DFT results

| formula | space group | case | method | remark | result |
|---|---|---|---|---|---|
| a-HfO2 with a surface OH coverage of 6.7 per nm² | - | reaction O-[C3H9Si]* + MoCl5 → O-MoCl4* + [C3H9Si]Cl at a full inhibitor layer of (dimethylamino)trimethylsilane (bound by SiMe3(NMe2) + H* → SiC3H9* + C2H7N; 2.5 per nm²), less one molecule per cell,, 10 Pa gas pressure, 1.19 nm² cell | transition-state theory on r2SCAN+rVV10 | not checked against measurements; one patch of a glass that a learned potential made; other bonds change too; with estimated vibrations | log₁₀ of the net reaction rate per surface site (s⁻¹) at 250 °C, side reactions ignored -10.6; log₁₀ of the net reaction rate per surface site (s⁻¹) at 400 °C, side reactions ignored -5.4; log₁₀ of the net reaction rate per surface site (s⁻¹) at 550 °C, side reactions ignored -3.6 |
| Ru/1T-SnS2 monolayer with one upper-face S monovacancy (one Ru atom, no substrate) | - | binding site reached from above the sheet | r2SCAN+rVV10 | - | Hirshfeld moment on Ru 0.00 Bohr magnetons; total magnetisation 0 Bohr magnetons |
| interstitial H near the a-Al2O3/a-SiO2 interface | - | 1.5 Å from interface 2 in a-SiO2, bonded to 1 O for q = +1 and to 1 Al for q = -1, EF at the VBM of a-Al2O3, relative to H2 molecules | HSE06 | one site in one model; not checked against measurements | E^f (q = +1) -3.34 eV; E^f (q = 0) 2.38 eV |
| CuCl (110) surface | - | reaction Cu* + Cl* + NH3(g) → Cu vacancy + Cu(NH2)(g) + HCl(g) at a top Cu atom (originally bonded to 3 Cl), surface unit cell of 1.60 nm² | r2SCAN+rVV10 | this method missed its lab check on which materials etch; the whole slab distorted, so it may not be the real surface | overall energy of reaction per atom etched 4.58 eV |
| gaseous WCpH2 | - | name: (cyclopentadienyl)dihydridotungsten | ωB97X-D3(BJ) | a ground state's spin is unsure | zero point energy (ZPE) 2.605 eV |
| ScSi (scandium monosilicide) | #63 | interstitial Si | RPBE + defect scattering theory | not checked against measurements | direction-averaged residual resistivity per atomic percent in the dilute limit 46.4 μΩ cm per at.% |
| first transition state in the aqueous cleavage of the Si-O bond of SiH2(OH)-OSiH3 (a cluster model of hydrogen silsesquioxane) by water | - | 3 further explicit waters, in pure water, associative path; at this point: Si-O forms and 2 H transfers | B3LYP-D4/C-PCM | - | Si–O distance to the leaving group 1.792 angstrom; imag. freq. (abs. value) 711 1/cm; interatomic distance r(Si-O) for the developing bond 1.830 angstrom; entering group–reaction centre–leaving group angle 177 ° |
| loss of one H atom from adsorbed CF3CHO to the Rh(111) surface, leaving CF3CO* and H* | - | - | r2SCAN+rVV10//rev-vdW-DF2 | the same calculation in rev-vdW-DF2 missed its lab check; the slab's lower magnetic state isn't used | activation energy from the adsorbed reactant 0.25 eV; ETS − E(gas-phase reactant) -1.38 eV |